Computed values

compound & space group & case & method & average nearest-neighbor outward relaxation at the defect site [angstrom] & maximum change in position of a host atom [angstrom] \\
\hline
Ba2Pd4Zn3Ga & P-4m2 & neutral Zn on the Pd site (site 3 of 3), periodic cell with 30 atoms & DFT (r2SCAN) & 0.048 & 0.157 \\
Ti5Pt3 & Cmmm & neutral Ti vacancy (site 1 of 3), 32-atom cell & DFT (r2SCAN) & -0.062 & 0.175 \\
Ni4Ag3In3 & P-3m1 & neutral In on the Ag site (11-fold site), periodic cell with 30 atoms & DFT (r2SCAN) & 0.025 & 0.101 \\
Fe6CoNi & R-3m & neutral Co on the Fe site (next to 8 Fe), periodic cell with 32 atoms & DFT (r2SCAN) & -0.002 & 0.006 \\
Sr2Ir4AlGe3 & P-4m2 & neutral Ir vacancy (site 1 of 3), 30-atom cell & DFT (r2SCAN) & -0.078 & 0.100 \\
Mg5Sc3 & Cmmm & neutral Sc-site vacancy (14-fold site), periodic cell with 32 atoms & DFT (r2SCAN) & -0.045 & 0.268 \\
Ga3AlAs3Sb & R3m & neutral Al vacancy (next to 1 As and 3 Sb), 48-atom cell & DFT (r2SCAN) & -0.335 & 0.395 \\
LaCu10In & Pmmm & neutral Cu-site vacancy (site 2 of 5), periodic cell with 24 atoms & DFT (r2SCAN) & 0.014 & 0.034 \\